With r2SCAN+rVV10, we obtain for an InOBr/MgAl<sub>2</sub>Se<sub>4</sub> heterobilayer a binding energy per unit area of 10.1 meV/Å², a d<sub>interlayer</sub> of 3.56 Å and a potential step due to the interface dipole of -0.000798 eV.